Computed values

Calculations on polar orthorhombic ZrO2 (space group 29) with cation-site Gd at 6.25% and compensating O vacancies on 1.56% of the O sublattice (single-domain (111) epitaxial film at +2% in-plane biaxial strain, single Zr30Gd2O63 SQS, 1 ∥ long axis, 3 ∥ polarization defined relative to the fluorite phase) with r2SCAN+rVV10 (remark: not checked against measurements; functionals disagree widely) yield an effective d33 of a film clamped by its substrate, along the film normal of 2.95 pm/V.

Calculations on the reaction [C2H3O2]* + Hf(NO3)4 → NO3* + [C2H3O2]Hf(NO3)3 at a full inhibitor layer of acetic acid (bound by AcOH + NH2* → C2H3O2* + NH3; 4.3 per nm²), less one molecule per cell, on a-Si3N4 with an areal density of 4.3 per nm² for NH2 and 4.3 per nm² for NH (at a gas pressure of 10 Pa, in a 1.16 nm² simulation cell) with transition-state theory on r2SCAN+rVV10 (remark: not checked against measurements; from a constrained structure, not a true saddle; its edge-sharing tetrahedra may be unusually reactive; one patch of a glass that a learned potential made; the slab has a lower form; with estimated vibrations) yield a common logarithm of the net per-site reaction rate in s⁻¹ at 150 °C, competition from other reactions ignored of -13.6, a common logarithm of the net per-site reaction rate in s⁻¹ at 250 °C, competition from other reactions ignored of -10.9 and a common logarithm of the net per-site reaction rate in s⁻¹ at 350 °C, competition from other reactions ignored of -9.7.

With rev-vdW-DF2, we obtain for 1,3-dimethylimidazol-2-ylidene adsorbed on bare Ru(0001) (coverage 0.99 per nm², intact) (remark: the same calculation in r2SCAN+rVV10 missed its lab check) a ΔE_ads (negative means binding) of -2.78 eV.

Calculations on the gas-phase dissociation AlMe(O2CH)⁺ → Al(O2CH)⁺ + CH3 with ωB97M-V//ωB97X-D3(BJ) (remark: not checked against measurements) yield a ΔE of dissociation at 0 K of 3.91 eV.